Computed values

crystal & symmetry & system & theory & remark & result \\
\hline
MoV$_2$Se$_6$ & P$\bar{1}$, no. 2 & - & r2SCAN+rVV10 & - & density of states within about 0.4 eV of the Fermi level 0.465 states/eV per atom \\
Sn$_3$S$_4$Se$_2$ & - & freestanding sheet, +3% in-plane biaxial strain & DFT-PBEsol & - & computed smallest direct gap 1.037 eV \\
Ni7Pt2 & P-62m & - & DFT-HSE06 & doubtful: the cell isn't fully relaxed & computed band gap 0.00 eV \\
CaGa2Se2Te2 & Cccm & +1.2% biaxial strain in the (001) plane & DFT-r2SCAN & - & mean electron effective mass 0.35 electron masses \\
Ni4AgAl3 & P4/mmm & - & PET-OMat-S (machine-learned potential) & - & elastic constant C44 98.95 GPa; Poisson's ratio (Hill average) 0.349; longitudinal speed of sound in a polycrystal 5.640 km/s; transverse speed of sound in a polycrystal 2.716 km/s; elastic Debye temperature 391.2 K \\
Pd$_3$RuGe$_4$ & Pm, no. 6 & - & DFT-PBEsol & - & volume 15.4 Å³ per atom \\
YMg & Pm$\bar{3}$m, no. 221 & at the lattice parameters of MgLa & GW (G₀W₀@PBE) & - & density of states within about 0.2 eV of the Fermi level 1.156 states/eV per atom; mean Fermi velocity 3.834 10⁵ m/s \\
ZrBi$_2$PbO$_6$ & R3, no. 146 & - & DFT-r2SCAN & - & hole mass (harmonic mean over directions) 0.916 m_e \\
MoCs$_2$OBr$_5$ & I4mm, no. 107 & - & ωB97X & - & net magnetic moment 0.11 μB per atom \\
AuCs$_3$Ge$_4$ & Pmmn, no. 59 & ε = -1.5% along [010], all other strain components zero & HSE06@PBE & - & computed band gap 1.30 eV \\
CsMg4SbAs2 & P4/mmm & +2% biaxial strain in the (100) plane, other dimensions held & DFT-r2SCAN & - & mean electron effective mass 0.23 electron masses \\
NiRu$_4$Si$_5$ & C2/m, no. 12 & - & DFT-r2SCAN & without LO-TO splitting & highest zone-center phonon frequency 353 cm⁻¹ \\
Hf3Mn2Pd & P4/mmm & +1% biaxial strain in the (110) plane & DFT-PBEsol & - & volume 16.2 Å³ per atom \\
zavaritskite (bismuth oxyfluoride) & P4/nmm, no. 129 & - & PET-OMat-S (machine-learned potential) & - & lowest optical phonon at the zone centre (negative if imaginary) 67.32 cm⁻¹ \\
CdSnO3 & R-3 & at 10 GPa & vdW-DF2 & - & mean electron effective mass 0.16 electron masses \\
TbNaTe$_2$ & R$\bar{3}$m, no. 166 & - & DFT-r2SCAN & - & largest spin moment on one atom 5.769 μB \\
NiPt$_2$Mg & P4/mmm, no. 123 & ferromagnetic (100) planes stacked antiferromagnetically & HSEsol & doubtful: it includes the strain energy of another functional's geometry & energy relative to the ferromagnetic start -25.90 meV per Ni atom \\
Ni$_3$MoGe$_2$Si$_2$ & Amm2, no. 38 & - & SevenNet-0 (machine-learned potential) & - & formation energy -0.33 eV per atom \\
Ba2Sc2O5 & P4/mmm & - & DFT-HSE06 & - & bulk modulus 116 GPa \\
Ge$_4$Si$_5$C$_3$ & P3m1, no. 156 & (0001) in-plane biaxial strain of +0.8% & MACE-MPA-0 (machine-learned potential) & - & volume 16.0 Å³ per atom \\
Pt$_5$TiP & P4/mmm, no. 123 & - & PET-OMat-S (machine-learned potential) & - & elastic constant C44 60.58 GPa; Poisson's ratio (Hill average) 0.350; longitudinal speed of sound in a polycrystal 4.359 km/s; transverse speed of sound in a polycrystal 2.091 km/s; elastic Debye temperature 281.0 K \\
hcp Co & P63/mmc & - & DFT-PBEsol & - & lowest optical phonon at the zone centre (negative if imaginary) 164.1 cm⁻¹ \\
Au$_4$TiMg & Cmmm, no. 65 & - & DFT-r2SCAN & - & volume 17.0 Å³ per atom \\
VBaNaF$_6$ & P312, no. 149 & - & DFT (LDA) & - & elastic constant C33 70.99 GPa; elastic constant C44 36.93 GPa; Poisson's ratio (Hill average) 0.385; longitudinal speed of sound in a polycrystal 4.601 km/s; transverse speed of sound in a polycrystal 1.989 km/s; elastic Debye temperature 270.6 K \\